{"compound": "Na4Be4AsP3", "space_group": "I4mm, No. 107", "method": "AM05", "remark": "doubtful: it includes the strain energy of another functional's geometry", "excess enthalpy over a mechanical mixture of P4/nmm NaBeP and P4/nmm NaBeAs [meV per atom]": 1.810}